ZnSiAsP [Cc, no. 9]
functional: r2SCAN meta-GGA
hydrogenic donor ionization energy ED: 40.5 meV
effective Bohr radius of a hydrogenic donor: 14.5 Å
static dielectric constant for point-charge screening: 11.9

Ag2BeGeSe4 [I-4, no. 82]
functional: r²SCAN+rVV10
hydrogenic donor ionization energy ED: 18.1 meV
effective Bohr radius of a hydrogenic donor: 37.6 Å
static dielectric constant for point-charge screening: 10.6

AgInSiSe4 [I-4, no. 82]
functional: r2SCAN meta-GGA
hydrogenic donor ionization energy ED: 30.1 meV
effective Bohr radius of a hydrogenic donor: 24.3 Å
static dielectric constant for point-charge screening: 9.9

Se [R-3, no. 148]
functional: r²SCAN+rVV10
hydrogenic donor ionization energy ED: 61.8 meV
effective Bohr radius of a hydrogenic donor: 11.3 Å
static dielectric constant for point-charge screening: 10.5

BeGa2S4 [I-4, no. 82]
functional: r2SCAN meta-GGA
hydrogenic donor ionization energy ED: 82.7 meV
effective Bohr radius of a hydrogenic donor: 10.3 Å
static dielectric constant for point-charge screening: 8.4

Mg3In2Se6 [R3, no. 146]
functional: r²SCAN+rVV10
hydrogenic donor ionization energy ED: 42.0 meV
effective Bohr radius of a hydrogenic donor: 20.4 Å
static dielectric constant for point-charge screening: 8.4

Ag2HgSiSe3S [P1, no. 1]
functional: r2SCAN meta-GGA
hydrogenic donor ionization energy ED: 13.9 meV
effective Bohr radius of a hydrogenic donor: 38.7 Å
static dielectric constant for point-charge screening: 13.4

RaAlF5 [P2_12_12_1, no. 19]
functional: r2SCAN meta-GGA
hydrogenic donor ionization energy ED: 182.0 meV
effective Bohr radius of a hydrogenic donor: 5.7 Å
static dielectric constant for point-charge screening: 8.2